r²SCAN run on Fe₄Pt₅Al (space group P4/mmm) finished: (ρλ)_max (worst transport axis) = 14.8 ×10⁻¹⁶ Ω m², current spin polarisation P = 45 %
r²SCAN run on CaPd₃B (space group P2₁/m) finished: (ρλ)_max (worst transport axis) = 36.2 ×10⁻¹⁶ Ω m²
r²SCAN run on YRh2In (space group P4/mmm) finished: (ρλ)_max (worst transport axis) = 31.0 ×10⁻¹⁶ Ω m²
r²SCAN run on Y2AuSi (space group P21/m) finished: (ρλ)_max (worst transport axis) = 43.6 ×10⁻¹⁶ Ω m²